Simulation summary

We ran r²SCAN with HSE06 band edges + a polaron self-interaction correction on K on Ga's site in wurtzite GaN in P63mc (remark: such peaks were too low in GaN) and found that its emission peak if radiative (electron capture at charge -1) is 0.81 eV.
When gaseous ZrHCl⁺ (cation of: chlorohydridozirconium) is calculated with ωB97M-V//ωB97X-D3(BJ), the ground-state spin multiplicity is 2.
We ran HSE06 on r²SCAN geometries on a Ga atom (bonded to 4 O at 1.83 to 1.89 Å) (the higher in coupling of 2 such) in a-InGaZnO (In:Ga:Zn = 1:1:2) (non-defective cell, melt-quench realization 4) (remark: such values missed their lab check; a learned potential made the glass) and found that its quadrupole coupling C_Q of ⁷¹Ga is 14.2 MHz.
When layered hexagonal (held flat) GaN with Lu on 41.7% of the cation sites (stress-free, one quasi-random Ga28Lu20N48 cell) is calculated with PBEsol (remark: not checked against measurements), the lattice constant a is 3.574 Å and the lattice constant c is 4.656 Å.
We ran HSE06-D3(BJ)//r²SCAN+rVV10 on the reaction Hf(SCH3)3* + F* → Hf vacancy + HfF(SCH3)3(g) at a top Hf atom (originally bonded to 6 F) on (100) HfF$_{4}$ surface (1.52 nm² surface cell) (remark: not checked against measurements; a state may be metastable) and found that its desorption energy of the etch product is 3.92 eV.
When the adsorbed product of the step O-HfCl3* + MeNH2 → O-HfCl2(NHMe)* + HCl (earlier: HfCl4 binds at O-H and loses Cl as HCl) on α-cristobalite SiO$_{2}$(101) with 4.9 Q³ silanols/nm² (0.61 nm⁻² coverage) is calculated with r²SCAN on r²SCAN+rVV10 geometries (remark: the product may have lower forms), the shift of the vacuum level by the adsorbate (relative to the adsorbate-free surface) is 0.12 eV.
When the aqueous cleavage of the Si-N bond of Si(SiH3)(NH2)2-NHSiH3 (a cluster model of silicon-rich nitride) by water (3 further explicit waters, in pure water, associative path) is calculated with ωB97M-V/SMD//B3LYP-D4 (remark: this method missed its lab check; ωB97M-V's Si-N barriers are far below those from measured etch rates), the gas-phase electronic part of the Gibbs energy barrier at 25 °C is 22.4 kJ/mol, the continuum solvation part of the Gibbs energy barrier at 25 °C is -2.2 kJ/mol, the zero-point part of the Gibbs energy barrier at 25 °C is 6.9 kJ/mol, the thermal enthalpy part of the Gibbs energy barrier at 25 °C is -2.1 kJ/mol and the entropic (-TΔS) part of the Gibbs energy barrier at 25 °C is 48.4 kJ/mol.
We ran rev-vdW-DF2 on BH2OC(CH3)(CHC(CH3)(O)) adsorbed on Cu(111) and found that its zero-point energy change on adsorption is -0.1 eV, its net Bader charge on the adsorbate is -0.47 e, its work function change on adsorption (one adsorbate per 0.9 nm²) is -1.06 eV and its highest harmonic wavenumber of the adsorbate is 3104 cm-1.
When the gas-phase dissociative electron attachment e⁻ + Ru(OAc) → Ru + OAc⁻ is calculated with r²SCAN-D4//ωB97X-D3(BJ) (remark: not checked against measurements; an atom's spin-orbit lowering may be too small), the thermochemical threshold energy at 0 K is 0.47 eV.
We ran CCSD(T) with measured sublimation enthalpies on the reaction Ru(EtCp)(dmpd)(g) + 2 CH3OH(g) → Ru(s) + 7 C2H4(g) + 2 CO(g) (dmpd: 2,4-dimethylpentadienyl) and found that its reaction enthalpy at 298 K is 4.33 eV.
When an O atom (bonded to 1 In and 2 Zn at 1.88 to 2.03 Å) in amorphous InGaZnO4 of low density (5.24 g/cm³) (defect-free, quenched sample 7) is calculated with r2SCAN (remark: such values missed their lab check; a learned potential made the glass), the quadrupole coupling C_Q of ¹⁷O is 5.26 MHz and the field-gradient asymmetry η is 0.63.
We ran scalar-relativistic Hartree-Fock on an isolated Mg⁰–Hf⁰ atom pair (for the lowest-energy unrestricted determinant found) (remark: unlike r2SCAN's) and found that its net number of unpaired spins (0.9 Å apart) is 4, its net number of unpaired spins (1.5 Å apart) is 4, its net number of unpaired spins (1.6 Å apart) is 2, its net number of unpaired spins (1.8 Å apart) is 2, its net number of unpaired spins (2 Å apart) is 2 and its net number of unpaired spins (2.2 Å apart) is 2.